[LAK on r²SCAN geometries] amorphous 4:1:1 indium-gallium-zinc oxide, In atom (bonded to 6 O at 2.11 to 2.47 Å), defect-free, melt-quenched sample 1 (remark: such values missed their lab check, which had only other elements; a learned potential made the glass): C_Q(¹¹⁵In) = -180 MHz
[rev-vdW-DF2] Ta((CH3)3CNH2)N adsorbed on N-terminated ε-TaN(10-11): Bader net charge Q_ads = -0.36 e, ΔΦ_ads at an area of 1.12 nm² per adsorbate = -1.03 eV, highest harmonic vibrational frequency of the adsorbate = 3319 cm-1